r2SCAN+rVV10 predicts that the neutral point defect Fᵢ in rhombohedral PI₃ (#148) (32-atom supercell) has a calculated largest eigenvalue gap in the neighborhood of the Fermi level of 1.377 eV and a calculated gap between the highest occupied and lowest unoccupied levels of 0.644 eV.

Experimentally, undoped Zn2TiO4 (cubic inverse spinel, Fd-3m) has an optical gap of 3.56 eV (direct Tauc plot, phase assigned within multiphase powder, diffuse reflectance Tauc plot). HSE06 gives Au substituting for Zn (6-fold site) in Zn2TiO4 (P4322) (1 in 8) (remark: doubtful: the run may have ended in a false, metastable or unconverged electronic or spin state) a calculated largest eigenvalue gap in the neighborhood of the Fermi level of 1.152 eV, a calculated gap between the highest occupied and lowest unoccupied levels of 0.000 eV, a total magnetization of the cell of 0.000 μ_B and a maximum local spin moment of 0.000 μ_B.

PBE+D3 gives monoclinic GeSiN₂O (#9) a calculated largest eigenvalue gap in the neighborhood of the Fermi level of 4.088 eV and a calculated gap between the highest occupied and lowest unoccupied levels of 4.088 eV.

HSE06 predicts that the neutral point defect V_{Ga} in rhombohedral GaYO₃ (#155) (40-atom supercell) has a calculated largest eigenvalue gap in the neighborhood of the Fermi level of 4.206 eV, a calculated gap between the highest occupied and lowest unoccupied levels of 0.418 eV, a total magnetization of the cell of 3 μ_B and a maximum local spin moment of 0.473 μ_B.